Simulation summary

bare α-quartz SiO₂(0001) reconstructed with surface Si-O-Si bridges, band of the C-H stretch of CH3 bonded to N (one mode per cell) at the reacting site after the step SiMe3(NMe2) → SiMe3* + NMe2*, 1.4 nm² cell | r2SCAN+rVV10 (remark: the product may have lower forms) | mean bond distance of the stretching bonds 1.085 angstrom | longitudinal Cartesian force constant between the bonded atoms 31.5 eV/Å²